Calculated properties

PdPtGe (space group Amm2, no. 38)
functional: PBEsol
ΔHf: -0.49 eV/atom